DFT results

Compound, Space group, System, Method, Remark, Surface formation energy [J m⁻²]
NaTlO2, I41/amd, "(101) surface, 4.3 Å film", r2SCAN+rVV10, -, 0.70
rhombohedral TaNb₆Co₆, R3̄m, "(101̄1) slab, 12.6 Å thick film", PET-OMat-S (machine-learned potential), -, 2.54
monoclinic Sn₅Se₅S, C2/m, "(010) slab, 8.7 Å thick film", WC, doubtful: it includes the strain energy of another functional's geometry, 0.29
monoclinic Ba₂YS₃, C2/m, "(010) slab, 12.6 Å thick film", GGA-PBEsol, -, 0.96